Computed values

The 197Au Mössbauer spectrum of Au2Yb in I4/mmm, no. 139 was studied in r2SCAN, where its Mössbauer quadrupole splitting of gold equals -1.04 mm/s, its Vzz(Au) equals -9.77 ×10²¹ V/m² and its ηQ(Au) equals 0.01.